Computed values

corundum (Al$_2$O$_3$), Cu atom occupying an Al lattice site, charge -2, atom: O with 3 Al at 1.78 to 1.87 Å and 1 Cu at 1.93 Å, 1.9 Å from the defect / HSE06 ΔSCF on r2SCAN geometries (remark: such values missed their lab check) / O 1s core-level shift (CLS) referenced to the ideal bulk crystal -1.39 eV
a single Zn adatom on two layers of pseudomorphic Zn on Cu(111) / DFT (PBEsol) (remark: not checked against measurements; the added element's arrangement is assumed) / hopping barrier along the easiest diffusion direction 0.010 eV
solid-phase HgI$_2$, molecular crystal, space group Cmc21, 2 formula units per primitive cell / rev-vdW-DF2 / average mercury–iodine bond length 2.702 Å / minimum intermolecular I–I distance 3.86 Å / smallest intermolecular Hg–I separation 3.43 Å
porous methylated silica glass (SiCOH) containing two CH3 groups per three Si (modeled by Si$_{27}$C$_{18}$O$_{45}$H$_{54}$), reaction Si-O + HCl → Si-Cl + H-O of one molecule with one Si-O bond, representative scissile bond of 1.62 Å, attacked Si center bearing 3 O and 1 C, departing O 2-fold coordinated by Si with a bond angle of 141° / r2SCAN+rVV10 (remark: barely checked against measurements; the glass is a bond-switching model; probably about 0.2 eV too low, to judge by coupled cluster on molecules) / reaction barrier measured from the free molecule and the empty glass 1.16 eV / ΔE‡ relative to the molecule's lowest minimum beside the bond 1.50 eV
amorphous In-Ga-Zn-O (In:Ga:Zn = 5:1:3), Zn atom (bonded to 4 O; 2.60 Å from the defect) at interstitial H (charge -1; as a hydroxyl; nearest metals Zn at 2.6 Å, In at 2.8 Å, In at 2.9 Å, In at 3.1 Å and In at 3.1 Å) / HSE06 on r2SCAN geometries (remark: such values missed their lab check; a learned potential made the glass; metals trap two of the electrons, and in HSE06 such forms are almost never as stable as charge +1; includes a lasting rearrangement of the glass) / QCC C_Q for Zn-67 26.3 MHz
amorphous In-Ga oxide (In:Ga = 1:5), Ga atom (bonded to 4 O; to 5 O without the defect; 3.27 Å from the defect) at an O vacancy (charge +2; the missing O was bonded to 1 In and 3 Ga; nearest metals In at 2.0 Å, Ga at 2.2 Å, Ga at 2.4 Å, Ga at 2.8 Å and Ga at 3.3 Å) / DFT (r2SCAN) (remark: such values missed their lab check; a learned potential made the glass; includes a lasting rearrangement of the glass) / NQCC C_Q for Ga-71 -21.4 MHz / EFG asymmetry parameter η 0.76
Si(100)-(2×1), with one Br on each dimer atom, one impact of a neutral 35 eV Ar atom, incident along the normal, aimed at a point 0.1 Å from the highest Si atom, on a line that passes 0.77 Å from Br 2.1 Å above the top and 0.10 Å from Si at the top, slab at 0 K, depths below the host's highest atom, negative above it / r2SCAN molecular dynamics (remark: one trajectory, not a mean) / depth of the incident particle at 1 fs -5.87 Å / depth of the incident particle at 6 fs -5.22 Å / depth of the incident particle at 11 fs -4.57 Å / depth of the incident particle at 16.2 fs -3.93 Å / depth of the incident particle at 22.2 fs -3.30 Å / depth of the incident particle at 23.8 fs -3.19 Å
amorphous InGaZnO4 with 6.9 OH per nm², Ga atom (bonded to 3 C, and to O of the surface) of intact adsorbed GaEt3, coverage 0.86 per nm² / r2SCAN ΔSCF on r2SCAN+rVV10 geometries (remark: its lab check passed, but had no case like this; one small patch, and a learned potential made the glass; the surface is metastable, as it has a lower form; its calibration, in a metal, may not carry over) / Ga 2p3/2 XPS peak position on a binding-energy scale zeroed at the adsorbate-free surface's vacuum level and calibrated with one measured line 1120.81 eV
Al3Sc (Pm-3m), L12 structure, in tension along [110], other stresses relaxed / DFT (r2SCAN) / minimum eigenvalue of the acoustic tensor at 15% tensile strain 9.7 GPa
amorphous In-Ga-Zn oxide (In:Ga:Zn = 2:1:3), O atom (bonded to 2 In and 2 Zn; 2.92 Å from the defect) at an O vacancy holding one H (charge +1; as H on metal; the missing O was bonded to 2 In and 2 Zn; nearest metals In at 1.9 Å, Zn at 1.9 Å, In at 2.4 Å, Zn at 2.4 Å and Zn at 3.7 Å) / HSE06 on r2SCAN geometries (remark: such values missed their lab check; a learned potential made the glass) / oxygen-17 quadrupolar coupling C_Q -3.63 MHz
Mo2N (I41/amd), free-standing 0.57 nm diameter [100] nanowire, 9 atoms per repeat, as Mo6N3 / PBEsol on rescaled r2SCAN geometries (remark: not checked against measurements; partly reconstructed from the ideal cut) / energy ΔE above the bulk crystalline phase (T = 0 K) 1.314 eV per atom / effective surface energy γ$_{eff}$ at 0 K (excess energy per nominal area) 2.53 J m⁻²
Ta (Im-3m), jump of one solute Nb atom into a neighboring Ta vacancy, 2.86 Å jump with fractional vector 0.5, 0.5, 0.5 / PBEsol + a wind-force scattering model (remark: the same calculation in r2SCAN missed its lab check; its sign is often wrong in transition metals) / K (= Z*$_w$·ρ, j ∥ jump direction, negative along the electron flow) 126 μΩ-cm
monolayer of MoS2, one impact of a neutral 25 eV Ar atom, incident along the normal, on a line that passes 0.98 Å from S at the top and 1.12 Å from Mo 1.6 Å below the top, slab at 0 K, depths below the host's highest atom, negative above it / r2SCAN molecular dynamics (remark: one trajectory, not a mean) / depth of the incident particle at 72 fs -0.55 Å / depth of the incident particle at 92.3 fs -1.18 Å / depth of the incident particle at 109.3 fs -1.83 Å / depth of the incident particle at 140 fs -3.13 Å / depth of the incident particle at 155.1 fs -3.78 Å
gaseous 1-C6H12, name: 1-hexene / PBE0-D3(BJ)//ωB97X-D3(BJ) / vertical ionization energy 9.36 eV / adiabatic ionization energy 8.98 eV
amorphous MoO3 with 4.1 OH per nm² (a model of molybdenum's native oxide), reaction O-[C6H11]* + MoO2Cl2 → O-MoO2Cl* + [C6H11]Cl at a full inhibitor layer of 3-hexyne (bound by hexyne + H* → C6H11*; 2.7 per nm²), less one molecule per cell,, 1.46 nm² cell / HSE06-D3(BJ)//r2SCAN+rVV10 (remark: not checked against measurements; an unconfirmed saddle; one patch of a glass that a learned potential made) / transition-state energy relative to the separated reactants 1.45 eV / activation barrier from the adsorbed state 2.24 eV
Zn–O cleavage by NH$_3$(aq) in Zn(OH)(H$_2$O)$_2$–OZn(OH)(H$_2$O)$_2$ (In, Ga, Zn or Sn oxide model cluster, e.g. for IGZO or ITO), explicit solvation by 3 further H2O, 1 mol dm⁻³ etchant, mechanism in which the metal first coordinates the new ligand / LC-ωPBE-D3(BJ)/SMD//B3LYP-D4 (remark: this method missed its lab check; the metal has fewer neighbors than in many solids, so may react far more easily than its film; the metal may hold too few waters; ωB97M-V's barriers on metals are below measured ones; forms with a further bridge, which can be much lower, were left out) / ΔG‡ at 25 °C (maximum rise in G from the reactants or any prior minimum) 37.9 kJ mol⁻¹ / lg(k/s⁻¹) per bond from Eyring theory at 25 °C and c(etchant) = 1 mol/L 6.2
N on O's site in amorphous In-Ga oxide (In:Ga = 1:2), mean over sites / DFT (r2SCAN) (remark: a learned potential made the glass; not checked against measurements, and a related check on crystals missed) / E(+/-) - E$_{VBM}$ 0.97 eV
monoclinic Ga$_2$O$_3$, As atom occupying an O lattice site, charge +2, spin 1/2, on the O site with 3 Ga at a mean 1.91 Å, about C1 symmetry, nucleus: Ga with 4 O at 1.82 to 1.89 Å, 3.06 Å from the atom with the most spin / DD-PBE0 on HSE06 geometries (remark: this charge is never the stable one; the isotropic part lacks core polarization) / Fermi contact term for ⁶⁹Ga -23.1 MHz / ⁶⁹Ga anisotropic hyperfine parameter b (A∥ = a + 2b) 0.74 MHz
an O vacancy with added N near the interface of amorphous SiO2 on amorphous InGaZnO4, 1.3 Å into the amorphous InGaZnO4 from interface 1 / hybrid DFT (HSE06) (remark: one site in one model) / total spin moment in charge state +1 0.00 μ_B / nearest-neighbour distance of the N atom (N–O), q = +1 1.567 Å / IAO partial charge on N (charge state +1) -0.58 e
adsorbate-free Mo (110) facet, Zn atom (bonded to 4 Mo of the surface) of the adsorbed product of the step ZnEt* → Zn* + Et* (earlier: ZnEt2 dissociates at its bond to Et), at a coverage of 0.89/nm² / r2SCAN+rVV10 (remark: the product may have lower forms) / distance from Zn to the nearest surface Mo atom 2.57 Å / maximum Zn–Mo bond distance to the substrate 2.97 Å / height above the topmost non-hydrogen atom of the adsorbate-free surface 2.0 Å
amorphous In-Ga oxide (In:Ga = 1:1), O atom (bonded to 2 In and 1 Ga; 3.35 Å from the defect) at interstitial H (charge -1; as a hydroxyl; nearest metals Ga at 2.4 Å, Ga at 2.4 Å, Ga at 2.6 Å, In at 2.9 Å and In at 3.1 Å) / HSE06 on r2SCAN geometries (remark: such values missed their lab check; a learned potential made the glass; it may ionize in a larger cell; metals trap two of the electrons, and in HSE06 such forms are almost never as stable as charge +1; includes a lasting rearrangement of the glass) / oxygen-17 quadrupolar coupling C_Q 5.43 MHz
two-atom system of uncharged F and As in free space, for the lowest-energy unrestricted determinant found / scalar-relativistic r2SCAN / number of excess majority-spin electrons at a distance of 1 Å 2 / number of excess majority-spin electrons at a distance of 1.1 Å 2 / number of excess majority-spin electrons at a distance of 1.2 Å 2 / number of excess majority-spin electrons at a distance of 1.3 Å 2 / number of excess majority-spin electrons at a distance of 1.4 Å 2 / number of excess majority-spin electrons at a distance of 1.5 Å 2
decomposition SiCl$_3$N(CH$_3$)$_2$* → SiCl$_2$N(CH$_3$)$_2$* + Cl* over Si-terminated IrSi(011), indexed with b < a < c / harmonic transition-state theory on RPBE//rev-vdW-DF2 / log10 of the reverse rate constant in s⁻¹ at 300 °C, per site at unit coverages -7.6 / log10 of the reaction probability per gas-surface collision at 300 °C -14.2
reaction AlH3(N(CH3)3)* → AlH2(N(CH3)3)* + H* on Al-terminated RuAl(100) precovered with 2.5 acac per nm², 1.61 nm² cell, acac: acetylacetonate / RPBE//rev-vdW-DF2 (remark: the reactant is unbound in this method, so this means little) / activation barrier relative to the adsorbed reactant 0.86 eV